Relaxed structures from a DFT study of one Ta atom on free-standing monolayer h-BN with a single B vacancy, at 2% biaxial tension

They can include metastable forms and reference structures, such as a clean host or a free molecule. Learned potentials proposed many of the starting structures, and made any amorphous part.

A slab (B35N36Ta), relaxed in r2SCAN+rVV10:
72
Lattice="15.2964 0 0 -7.6482 13.247 0 0 0 14" pbc="T T F"
B 5.118 0 6.328
B 7.647 0.001 6.304
B 10.177 0 6.328
N 5.1 1.473 6.346
N 7.647 1.472 6.315
N 10.193 1.473 6.346
B 6.373 2.208 6.326
B 8.92 2.208 6.326
N -1.296 3.738 6.345
N 1.292 3.737 6.346
N 3.826 3.684 6.34
N 6.373 3.678 6.324
N 8.92 3.678 6.324
N 11.467 3.685 6.339
B 2.564 4.445 6.315
B 5.101 4.414 6.32
B 7.646 4.412 6.32
B 10.192 4.414 6.32
B 12.728 4.445 6.314
B -0.002 4.452 6.328
N -2.557 5.904 6.284
N -0.001 5.91 6.285
N 2.553 5.904 6.285
N 5.098 5.884 6.304
N 7.647 5.88 6.318
N 10.195 5.884 6.303
B -1.279 6.636 6.279
B 1.276 6.636 6.28
B 3.825 6.623 6.291
B 6.373 6.614 6.316
B 8.92 6.614 6.316
B 11.468 6.623 6.29
N -3.817 8.084 6.286
N -1.274 8.1 6.275
N 1.271 8.101 6.275
N 3.815 8.084 6.287
N 6.37 8.082 6.332
N 8.923 8.081 6.332
B -2.546 8.828 6.282
B -0.001 8.835 6.277
B 2.544 8.828 6.283
B 5.085 8.803 6.313
B 10.209 8.802 6.312
N -5.068 10.257 6.338
N -2.538 10.297 6.292
N -0.001 10.303 6.282
N 2.536 10.297 6.293
N 5.066 10.259 6.339
B -3.806 11.024 6.329
B -1.27 11.038 6.29
B 1.268 11.038 6.29
B 3.804 11.025 6.33
N -1.266 12.51 6.3
N 1.264 12.51 6.3
B 3.824 2.211 6.389
B 11.468 2.211 6.389
B 7.647 8.813 6.377
N -3.787 12.502 6.353
N 3.785 12.503 6.353
N 2.545 1.478 6.494
N 12.747 1.48 6.495
B -1.301 2.299 6.534
B 1.296 2.297 6.533
N 7.647 10.283 6.483
B -6.324 10.97 6.501
B 6.322 10.974 6.5
B -5.047 13.226 6.5
B 5.046 13.227 6.5
N -6.221 12.395 6.71
N 6.221 12.399 6.707
N -0.003 1.711 6.803
Ta 0.005 0.011 7.725
